Computed values

According to r2SCAN+rVV10, monoclinic CdAgKS₂ (P2/c, #13) has an energy above hull of 27 meV/atom, a cohesive energy of 3.10 eV/atom and a density of 4.21 g/cm³.